Simulation summary

CoFeMn<sub>2</sub> (Pmm2, no. 25), substitutional rhenium on the manganese site (ReMn) (next to 2 Co, 4 Fe and 6 Mn), 1 in 16; HISS; density of states N(E) averaged over approximately E<sub>F</sub> ± 0.4 eV: 0.583 states/eV per atom
CaY3Zr2N6 (C2/m); r²SCAN+SOC; density of states N(E) averaged over approximately E<sub>F</sub> ± 0.4 eV: 0.141 states/eV per atom
Co<sub>2</sub>P<sub>2</sub>Ta (P-3m1, no. 164), substitutional tellurium on the phosphorus site (TeP), 1 in 12; optB88-vdW; density of states N(E) averaged over approximately E<sub>F</sub> ± 0.4 eV: 0.633 states/eV per atom
InIr<sub>8</sub>La<sub>3</sub> (R3m, no. 160), substitutional tin on the indium site (SnIn), 1 in 4; r²SCAN+SOC; density of states N(E) averaged over approximately E<sub>F</sub> ± 0.4 eV: 0.851 states/eV per atom
Al<sub>2</sub>FeMn (P4/mmm, no. 123), neutral iron-on-manganese antisite (FeMn), 32-atom cell; GGA-PBEsol; density of states N(E) averaged over approximately E<sub>F</sub> ± 0.4 eV: 0.920 states/eV per atom; spin polarisation in the vicinity of the Fermi level: -45.24 %; net magnetic moment of the simulation cell (spin only): 18.75 μ_B; largest single-site spin moment (m<sub>max</sub>): 2.228 μ_B
AlC<sub>3</sub>Nb<sub>4</sub> MAX phase, substitutional cadmium on the niobium site (CdNb) (3-fold site), 12.5% Cd; optB86b-vdW; density of states N(E) averaged over approximately E<sub>F</sub> ± 0.4 eV: 0.332 states/eV per atom
BaCoO<sub>8</sub>Sr<sub>3</sub>Ti (Amm2, no. 38); GGA-PBEsol (remark: doubtful: the average over energy may be far from the value at the Fermi level itself, and can even change the other way); density of states N(E) averaged over approximately E<sub>F</sub> ± 0.4 eV: 0.325 states/eV per atom
Ni7GaP2 (I4/mmm), neutral P vacancy, 50-atom cell; r²SCAN; density of states N(E) averaged over approximately E<sub>F</sub> ± 0.4 eV: 0.550 states/eV per atom